Calculated properties

Compound & Space group & System & Theory & Remark & Result \\
\hline
Cu6GaPb & Pmm2 & -3% uniaxial strain along [100] & PW91 & - & density of states within about 0.2 eV of the Fermi level 0.286 states/eV per atom \\
ordered Cd$_{0.5}$Hg$_{0.5}$Se & P3m1, #156 & under biaxial strain of -4.5% in the (11$\bar{2}$0) plane, other dimensions fixed & Stillinger-Weber (force field) & without LO-TO splitting & highest zone-center phonon 271 cm⁻¹ \\